Ge_C (next to 3 Nb and 3 V) in trigonal C3Nb4TaV [P3m1] (substituted fraction x = 1/12) was studied in TM, where its density of states within about 0.4 eV of the Fermi energy equals 0.574 states/eV per atom.
Within DFT (r2SCAN), Hf_Au in auricupride (AuCu3) (substituted fraction x = 1/8) is found to have a density of states within about 0.4 eV of the Fermi energy of 0.323 states/eV per atom.
Within DFT (LDA), Ag9Ga2Sn16 [Cm] (far pair) is found to have a density of states within about 0.4 eV of the Fermi energy of 0.400 states/eV per atom.
As_Ge (next to 1 Si and 3 Sn) in rhombohedral Ge2Si5Sn7 [R3m] (substituted fraction x = 1/6) was studied in GAM, where its density of states within about 0.4 eV of the Fermi energy equals 0.190 states/eV per atom.